{"compound": "bare Si(100), with buckled dimers (p(2×2))", "system": "one impact of a neutral 12 eV H atom, incident along the normal, on a line that passes 1.79 Å from Si at the top and 0.84 Å from Si 1.4 Å below the top, slab at 0 K, depths below the host's highest atom, negative above it", "method": "r2SCAN molecular dynamics", "remark": "one trajectory, not a mean", "potential energy gained by the system at time 85.3 fs [eV]": 0.29}